With vdW-DF3-opt1, we obtain for ZrHf2SSe5 [Cm] (under biaxial strain of -2% in the (001) plane) a theoretical smallest direct gap of 1.175 eV.

Calculations on W4V2CN [P-3m1] with HSE yield a density of states within about 0.2 eV of the Fermi level of 0.574 states/eV per atom.